compound	space group	system	method	specific surface energy [J m-2]
ordered Mg0.25Cd0.75S0.5Se0.5	Cm	(010) slab, 4.2 Å film	DFT-PBEsol	0.35